NbWGe2Si2 in Cm, (010) surface, 4.9 Å film by GGA-PBEsol -> density of states within about 0.2 eV of the Fermi level 0.551 states/eV per atom
GaAlAsSb in Pm by GGA-PBE -> bulk modulus 55 GPa
Si₃CGe₂ in I4̄m2, (100) slab, d_slab = 3.6 Å by GGA-PBEsol -> electron affinity 4.23 eV
ordered Mg₀.₅Cd₀.₅SiAs₂ in I4̄, As-site Te (Te_As), substitution level 1/20 by PET-MAD-S 1.6 (machine-learned potential) -> substitution energy 0.42 eV
ordered LiTa₀.₅Nb₀.₅O₃ in R3 by GGA-PBEsol -> formation energy -2.68 eV per atom
ordered Zr₀.₅Ti₀.₅O₂ in I4̄m2, (100) slab, d_slab = 5.9 Å by CHGNet 0.3.0 (machine-learned potential) -> surface energy 0.55 J/m²
ordered Mg₀.₂₅Zn₀.₇₅O in P3m1, (112̄0) slab, d_slab = 4.9 Å by PBE+D3 -> electron affinity 3.96 eV
NbW₂CN₂ in P6̄m2, (112̄0) slab, d_slab = 8.7 Å by GGA-PBE (remark: doubtful: it includes the strain energy of another functional's geometry) -> surface energy 2.91 J/m²